formula; case; functional; remark; result
amorphous HfO₂ with 6.7 OH per 100 Å² of surface; reaction O-H* + HfCp(NMe2)3 → O-Hf(C5H5)(NMe2)2* + HNMe2 (HfCp(NMe2)3 = (cyclopentadienyl)tris(dimethylamido)hafnium), lateral cell area 1.19 nm², under 10 Pa of gas; transition-state theory on optB88-vdW//r²SCAN+rVV10; "r2SCAN+rVV10 missed its lab check on sticking probabilities; a lower path may exist; one patch of a glass that a learned potential made"; "base-10 logarithm of the reverse rate coefficient in s⁻¹ at 250 °C 8.5; log10 of the reaction probability per surface collision at 250 °C 0.0"
bare Cu(111) surface; "reaction C2H3O2* + H2O → AcOH + OH* at a full inhibitor layer of acetic acid (bound by AcOH → C2H3O2* + ½ H2; 6.7 per nm²), lateral cell area 1.48 nm², under 10 Pa of gas"; transition-state theory on optB88-vdW//r²SCAN+rVV10; r2SCAN+rVV10 missed its lab check on layers' densities and losses; "base-10 logarithm of the reverse rate coefficient in s⁻¹ at 250 °C 8.5; Arrhenius activation energy for desorption of the gaseous product at 250 °C 0.96 eV; decadic logarithm of the rate constant for release of the gaseous product from the surface in s⁻¹ at 250 °C 9.7; log10 of the reaction probability per surface collision at 250 °C -6.1"
Cu native-oxide surrogate, Cu₂O(100) with 5.6 bridging OH per square nanometer; "reaction [C5H7O2]* + Hf(NMe2)4 → NMe2* + [C5H7O2]Hf(NMe2)3* (Hf(NMe2)4 = tetrakis(dimethylamido)hafnium) at a full inhibitor layer of acetylacetone (enol) (bound by Hacac + OH* → C5H7O2* + H2O; 2.8 per nm²), lateral cell area 1.43 nm², under 10 Pa of gas"; transition-state theory on rev-vdW-DF2//r²SCAN+rVV10; "not checked against measurements; a surface atom is drawn up, over an unknown barrier; from a constrained structure, not a true saddle; in the adsorbed product the ligand only bridges to the surface; with estimated vibrations"; base-10 logarithm of the reverse rate coefficient in s⁻¹ at 250 °C 1.6
bare Ru(0001) surface; "reaction [C2H5O]* + HfCl4 → Cl* + [C2H5O]HfCl3* at a full inhibitor layer of ethanol (bound by EtOH → C2H5O* + ½ H2; 5.7 per nm²), less one molecule per cell,, lateral cell area 1.57 nm², under 10 Pa of gas"; transition-state theory on rev-vdW-DF2//r²SCAN+rVV10; "not checked against measurements; an unconfirmed saddle; with estimated vibrations"; "base-10 logarithm of the reverse rate coefficient in s⁻¹ at 250 °C 10.8; log10 of the reaction probability per surface collision at 250 °C 0.0"
bare Mo(110) surface; "reaction MoO2Cl2 → MoO2Cl* + Cl* at a full inhibitor layer of butylamine (bound by BuNH2 → C4H10N* + ½ H2; 5.9 per nm²), lateral cell area 1.54 nm², under 10 Pa of gas"; transition-state theory on rev-vdW-DF2//r²SCAN+rVV10; "not checked against measurements; from a constrained structure, not a true saddle; the inhibitors move aside, over an unknown barrier; the rate leaves out the wait in a deeper state, so may be far too fast; the top may be a constrained point on the way into the layer; with estimated vibrations"; "base-10 logarithm of the reverse rate coefficient in s⁻¹ at 400 °C -17.1; log10 of the reaction probability per surface collision at 400 °C -18.6"
methylated amorphous SiO2 (a model of SiOCH), with 2.8 Si-CH3 and 1.4 OH per nm²; reaction O-H* + Al(iBu)3 → O-Al(iBu)2* + isobutane (Al(iBu)3 = triisobutylaluminium), 1.45 nm² cell, gas at 10 Pa; transition-state theory on ωB97M-V//r²SCAN+rVV10; "r2SCAN+rVV10 missed its lab check on sticking probabilities; one patch of a glass that a learned potential made; the slab may have a lower form"; "base-10 logarithm of the reverse rate coefficient in s⁻¹ at 250 °C -5.2; log10 of the reaction probability per surface collision at 250 °C 0.0"
bare W(110) surface; "reaction MoO2Cl2 → MoO2Cl* + Cl* at a full inhibitor layer of acetic acid (bound by AcOH → C2H3O2* + ½ H2; 7.4 per nm²), lateral cell area 1.48 nm², under 10 Pa of gas"; transition-state theory on rev-vdW-DF2//r²SCAN+rVV10; "not checked against measurements; from a constrained structure, not a true saddle; the inhibitors move aside, over an unknown barrier; with estimated vibrations"; base-10 logarithm of the reverse rate coefficient in s⁻¹ at 400 °C 9.5
amorphous Al₂O₃ with 7.2 OH per 100 Å² of surface; reaction O-H* + SiH3Cl → O-SiH3* + HCl, lateral cell area 1.11 nm², under 10 Pa of gas; transition-state theory on optB88-vdW//r²SCAN+rVV10; "r2SCAN+rVV10 missed its lab check on sticking probabilities; a higher saddle may lie on the way; one patch of a glass that a learned potential made; other bonds change too; the saddle may be that of another motion; the slab has a lower form"; "base-10 logarithm of the reverse rate coefficient in s⁻¹ at 250 °C 5.7; log10 of the reaction probability per surface collision at 250 °C -2.9"